First-principles data

Crystal	Symmetry	Case	Theory	Remark	Result
β-Ga2O3	C2/m	Mo on Ga's site, charge +1, spin 1, on the Ga site with 6 O at a mean 2.00 Å, about C1 symmetry, nucleus: Ga with 6 O at 1.92 to 2.13 Å, 3.16 Å from the atom with the most spin	r²SCAN on HSE06 geometries	-	quadrupole coupling eQVzz/h of ⁶⁹Ga 11.7 MHz; net spin on the atom (in its Voronoi cell) 0.008 electrons
the aqueous equilibrium [Sn(C6H6O7)(OH)2(H2O)2] ⇌ [Sn(C6H5O7)(OH)2(H2O)]⁻ + H2O + H⁺	-	ligand, in any protonation state: citrate	LC-ωPBE-D3(BJ)/SMD//B3LYP-D4 with no outer waters and a literature proton hydration energy	the same calculation in ωB97M-V/SMD missed its lab check; the method's mean absolute error on like measurements is 4.1 log units	pKa at 25 °C -2.8
fluorine ingress at the Si/Ti-terminated (0001) face of Ti$_5$Si$_3$	-	fluorine at 2.1 atoms per nm², moving from its lowest energy minimum at depths up to 2.15 Å to its lowest at depths of 2.15 to 4.3 Å	BEEF-vdW + harmonic transition-state theory on rescaled rev-vdW-DF2 geometries and vibrations	not checked against measurements; not fully relaxed	log10 of the rate constant in s⁻¹ (200 °C) -5.6; log10 of the rate constant in s⁻¹ (300 °C) -2.4; log10 of the rate constant in s⁻¹ (400 °C) -0.2
InN(000-1):H	-	reaction GaCl3(g) + H* → GaCl2* + HCl(g) (exchange with a surface group; the molecule's Cl atom bonds to the surface group's H atom, and the rest of the molecule stays on the surface) at a surface N atom, 0.75 ML H coverage, 1.30 nm² surface cell	transition-state theory on RPBE//r²SCAN+rVV10	not checked against measurements; the saddle may be that of another motion	log10 of the rate constant of crossing the barrier in s⁻¹ (from the adsorbed state, 400 °C) -4.5; log10 of the rate constant of crossing the barrier in s⁻¹ (from the adsorbed state, 550 °C) -1.0; log10 of the rate constant of crossing the barrier in s⁻¹ (from the adsorbed state, 700 °C) 1.4
TaC	#225	vacancy-assisted tin migration, substitutional on the Ta site, paired with V_Ta	r²SCAN	-	Bader charge of Sn (in the lowest state) 1.81 e; magnetic moment of Sn (in the lowest state) 0 μB; relaxation volume (in the lowest state) 1.9 Å³; shortest Sn-C distance (in the lowest state) 2.20 Å
ZrC	#225	Li dissolved, rich limits from the elemental reference phases or the onset of spontaneous vacancy formation, neglecting secondary compound phases	RPBE on r²SCAN geometries	not checked against measurements	equilibrium activation energy of diffusion as an interstitial, from its most stable site (Zr-rich) 1.36 eV; equilibrium activation energy of diffusion as an interstitial, from its most stable site (C-rich) 1.36 eV
bare Cu(100)	-	ordered monolayer of the alcohol C12H26O (R-OH → RO* + ½ H2, R = dodecyl), 5.26 molecules per nm², 2 per cell	r²SCAN+rVV10 on rev-vdW-DF2 geometries	not checked against measurements	reaction energy per molecule (from the uncoated surface and the gas, negative if favourable) -1.60 eV; work function of the uncoated surface 4.66 eV
an adatom of Ni on free-standing monolayer antimonene (buckled honeycomb)	-	-	rev-vdW-DF2	such values missed their lab check	transition level above valence band (0/-1) 1.48 eV; transition level below conduction band (0/-1) -0.26 eV; transition level relative to the vacuum level (0/-1) -3.48 eV
alpha-quartz SiO2	P3221	Te on O's site, charge +1, spin 1/2, about C1 symmetry, nucleus: O with 2 Si at 1.62 to 1.63 Å, 3.13 Å from the atom with the most spin	PBEsol on HSE06 geometries	-	isotropic ¹⁷O hyperfine coupling a -3.86 MHz; axial ¹⁷O hyperfine coupling b (A∥ = a + 2b) -3.17 MHz; quadrupole coupling eQVzz/h of ¹⁷O -5.30 MHz; net spin on the atom (in its Voronoi cell) 0.025 electrons
4H-SiC	-	oxygen at an interstitial site neighboring a magnesium atom occupying a silicon lattice site ($\mathrm{O_{i}}$–$\mathrm{Mg_{Si}}$), 4H polytype, charge -1, spin 1/2, on the quasi-cubic site of Si, about Cs symmetry, nucleus: C with 4 Si at 1.86 to 1.90 Å, 2.83 Å from the atom with the most spin, mean of 2 alike	HSE06	-	isotropic ¹³C hyperfine coupling a 20.8 MHz; axial ¹³C hyperfine coupling b (A∥ = a + 2b) 3.94 MHz; net spin on the atom (in its Voronoi cell) 0.036 electrons; net s spin on the atom (in its PAW sphere) 0.004 electrons; net p spin on the atom (in its PAW sphere) 0.019 electrons
hydrogen-free a-SiOC containing 9 at.% carbon (Si$_{42}$C$_{10}$O$_{64}$ cell)	-	reaction Si-C + H2S → Si-SH + H-C of one molecule with one Si-C bond, at one 1.88 Å bond picked as typical, with the attacked Si bonded to 2 O and 2 C, and the leaving C to 4 Si at angles of 87°, 109° and 139° to the bond, at the transition state	r²SCAN+rVV10	the glass is a bond-switching model	Bader charge of the attacked Si 2.90 e; Bader charge of the leaving C -2.47 e; Bader charge of the molecule's S -0.43 e; Bader charge of the transferred H 0.22 e
clean Ge(100)-p(2×2) surface with asymmetric dimers	-	Cl atom (bonded to Ti; one of 3 alike) of intact adsorbed TiCl4, θ = 0.78 nm⁻²	PBEsol ΔSCF on r²SCAN+rVV10 geometries	not checked against measurements	core-level Cl 2p3/2 binding-energy shift (relative to Cl bonded to Ti in gaseous TiCl4) -2.94 eV
otherwise clean InP(110)	-	reaction Cl* + H* → HCl(g) (recombinative desorption) at two top atoms that face each other across a trough (In-Cl and P-H), 1.47 nm² cell	r²SCAN+rVV10	-	zero-point correction to the reaction energy (to the separated products) -0.06 eV
a-InGaZnO (In:Ga:Zn = 2:3:1)	-	Zn atom (bonded to 4 O at 1.93 to 2.08 Å), undefected host, quenched structure no. 5	r²SCAN	such values missed their lab check; a learned potential made the glass; the sign means little, as η is near 1	quadrupole coupling C_Q of ⁶⁷Zn 17.0 MHz; field-gradient asymmetry η 0.94
reaction NH* → H* + N* on Al/Co-terminated CoAl(110) precovered with 6.6 Al(CH3) per nm²	-	surface cell area 0.91 nm²	r²SCAN+rVV10//rev-vdW-DF2	the same calculation in rev-vdW-DF2 missed its lab check on clean surfaces' barriers; the barrier may be too high, as the path starts above the reactants' lowest state; the layer rearranges into a higher form than its reference, and a lower one may exist; the slab's lower magnetic state isn't used	reverse activation barrier from the separately adsorbed products 1.55 eV; energy of the transition state less that on the clean surface, both relative to the gas 0.98 eV
Ni$_2$AuSn$_4$	#166	orientation-averaged, single crystal, diffuse surface scattering (p = 0)	RPBE + a Boltzmann size-effect model	not checked against measurements; its bulk resistivity comes from a calculation that missed its lab check	square-wire resistivity at 295 K (5 nm wide) 45.3 μΩ cm; square-wire resistivity at 295 K (10 nm wide) 29.8 μΩ cm; square-wire resistivity at 295 K (20 nm wide) 21.9 μΩ cm; square-wire resistivity at 295 K (50 nm wide) 17.4 μΩ cm
Ti$_2$AlN	#194	MAX-phase structure under uniaxial tensile stress along [2-1-10], lateral and shear stresses relaxed to zero	RPBE	-	true tensile stress (at 1% tensile strain) 2.60 GPa; true tensile stress (at 2.5% tensile strain) 6.16 GPa; true tensile stress (at 5% tensile strain) 11.1 GPa; true tensile stress (at 7.5% tensile strain) 15.1 GPa; true tensile stress (at 10% tensile strain) 18.5 GPa; true tensile stress (at 12.5% tensile strain) 21.6 GPa
Nb3Al	Pm-3n	added Nb atom, having taken the site of one Al, which it pushed off	LAK + defect scattering theory	not checked against measurements; the lattice has imaginary phonons in one or more functionals; may not be converged with the cell's size; less reliable, as a host atom has left its site; may depend on the cell's size	residual resistivity in the dilute limit 71.2 μΩ cm per at.%
gas-phase reaction between RuF₅ and CH₃ yielding RuF₄ and CH₃F by abstraction	-	-	ωB97M-V//ωB97X-D3(BJ)	this method missed its lab check on activation energies	activation enthalpy at 298 K (from separated reactants, quintet path) -36.2 kJ/mol
Dy2O3	Ia-3	Al on Dy's site, on the 8a site with 6 O neighbours at a mean 2.28 Å, with the pure elements as reservoirs	rev-vdW-DF2 with HSE06 band edges	the guest's 4f shell is frozen; not checked against measurements	formation energy with Fermi level in mid gap 2.70 eV
gas-phase silylation reaction RuOF$_4$ + SiHCl$_3$ → RuO(SiCl$_3$)F$_3$ + HF	-	-	transition-state theory with Eckart tunneling on CCSD(T)//ωB97X-D3(BJ)	not checked against measurements; its basis overbinds saddles with such heavy atoms, so the barrier is probably too low	log10 of the rate constant in cm³ molecule⁻¹ s⁻¹ (100 °C, high-pressure limit) -32.6; log10 of the rate constant in cm³ molecule⁻¹ s⁻¹ (200 °C, high-pressure limit) -28.9; log10 of the rate constant in cm³ molecule⁻¹ s⁻¹ (300 °C, high-pressure limit) -26.4; log10 of the rate constant in cm³ molecule⁻¹ s⁻¹ (400 °C, high-pressure limit) -24.6
Al$_2$SiO$_5$ glass	-	reaction Al-O + NH3 → Al-NH2 + H-O of one molecule with one Al-O bond, averaged over 2 representative bonds	r²SCAN+rVV10	barely checked against measurements; a learned potential made the glass; probably about 0.2 eV too low, to judge by coupled cluster on molecules; the search is unsure in glasses with a metal; at some sites the attacked bond doesn't fully break	transition-state energy (relative to the free gas and the empty glass) 2.78 eV
antipolar orthorhombic Pbca HfO$_2$ with cation fractions of 3.12% silicon and 3.12% tin	-	0 GPa, Hf$_{30}$SiSnO$_{64}$ quasirandom supercell, single configuration	r²SCAN	not checked against measurements	energy relative to the polar Pca21 phase 1.6 meV per formula unit
zinc blende ZnS	-	sulfur vacancy defect (VS), net magnetization 1 μB (q = +1), 0 μB (q = 0)	DD-r²SCAN + one-dimensional multiphonon theory with HSE06 coupling	one charge is never the lowest (negative U); one vibration describes it poorly; from an extrapolated curve; other routes probably dominate; such values missed their lab check badly, and real capture can be far faster	direct multiphonon capture cross-section at 300 K (hole capture at charge 0) 2.1e-15 cm²
H/Si$_{0.5}$Ge$_{0.5}$(100)-(2×1) at a coverage of one H on each dimer atom	-	etch step (*Ge)(*GeH)(*Si)Si(OH) + H2O(g) + H2O(g) → (*Ge)(*Si)Si(OH)2 + *GeH2 + H2O(g) (H2O breaking the Si-Ge dimer bond, with a second H2O as the proton's relay), attack on the 2.46 Å bond of Si, initial distances to O, Si, Ge and Ge of 1.66, 2.36, 2.40 and 2.46 Å respectively, 1.22 nm² slab cell	HSE06-D3(BJ)//r²SCAN+rVV10	not checked against measurements; one random arrangement of the alloy	co-adsorption energy of both molecules before reaction (negative if bound) -0.86 eV; reaction energy (from the separated reactants to the separated products) -0.92 eV; reaction energy (from the separated reactants to the adsorbed products, before desorption) -1.14 eV; desorption energy of the gaseous product 0.21 eV
a-InGaZnO (In:Ga:Zn = 3:1:2)	-	O atom (bonded to 1 In and 3 Zn; 3.14 Å from the defect) at an O vacancy holding one H (charge -1; as H on metal; the missing O was bonded to 1 In and 2 Zn; nearest metals Zn at 1.8 Å, In at 1.9 Å, Zn at 1.9 Å, In at 3.1 Å and Ga at 3.5 Å)	HSE06 on r²SCAN geometries	such values missed their lab check; a learned potential made the glass; it may ionize in a larger cell; metals trap two of the electrons, and in HSE06 such forms are almost never as stable as charge +1; the sign means little, as η is near 1	quadrupole coupling C_Q of ¹⁷O -2.86 MHz
MgO	-	palladium atom occupying a magnesium lattice site (PdMg), net magnetization 1 μB (q = -1), 0 μB (q = -2)	r²SCAN + one-dimensional multiphonon theory with HSE06 coupling	depends on where the coupling is taken; such values missed their lab check badly, and real capture can be far faster	direct multiphonon capture cross-section at 300 K (electron capture at charge -1) 5.7e-19 cm²
the reaction SiH3Cl* → SiH3* + Cl* on Si-terminated Mo3Si(110) precovered with 8.9 Si per nm²	-	1.35 nm² cell	r²SCAN+rVV10//rev-vdW-DF2	the same calculation in rev-vdW-DF2 missed its lab check on clean surfaces' barriers; it binds differently on the clean surface	energy of the transition state less that on the clean surface, both relative to the gas 1.52 eV
Ti-alloyed polar Pca2₁ ZrO$_2$ with Ti on 12.5% of cation sites	-	in-plane cell vectors of the polar phase's (001) plane scaled by 0% biaxial strain, own orientation of lowest energy, one special quasi-random Zr$_{28}$Ti$_4$O$_{64}$ cell	r²SCAN	not checked against measurements	computed band gap (counting any defect levels) 3.38 eV
near-interface N-Si2 dangling bond in the Si$_3$N$_4$/Si(001) system	-	0.0 Å into the Si from interface 2, total charge -1, reaction: N-H + H in a bond of the channel → bare N + H2	HSE06	one path at one site in one model; the bonds that change differ from those named; not checked against measurements	forward barrier 1.29 eV
GaAlAs2 (P-4m2) with Mg on 3.12% of the Al sites (3.4×10²⁰ cm⁻³)	-	ordered alloy, periodic array of neutral dopants, at the undoped r2SCAN lattice, no spin-orbit coupling	TASK on r²SCAN geometries	the same calculation in HSE06 missed its lab check	computed change in the band gap (undoped host with as many holes in jellium) 0.007 eV; optical effective mass (undoped host with as many holes in jellium) 0.465 m_e; unscreened plasma energy (undoped host with as many holes in jellium) 1.01 eV
rhombohedral BaTiO$_3$	-	ruthenium atom occupying a barium lattice site (RuBa), μ$_i$ = μ$_i$(pure element) for every species	rev-vdW-DF2 with HSE06 band edges	not checked against measurements	formation energy with Fermi level in mid gap 7.83 eV; most stable charge with Fermi level in mid gap 1 e